Computed values

* AgNaSnTe2 [Pnma, #62]: GLLB-SC calculated GLLB-SC band gap 1.55 eV